ScMg3Cu8 in P3m1 by DFT-r2SCAN => bare plasma frequency ω_pl 4.71 eV, rms Fermi velocity ⟨v_F²⟩^(1/2) 4.83 ×10⁵ m/s, ρ_0λ product 12.3 ×10⁻¹⁶ Ω m², smallest intraband plasma frequency 3.66 eV, largest principal value of ω_p 5.16 eV, ρ × λ (best axis) 10.3 ×10⁻¹⁶ Ω m²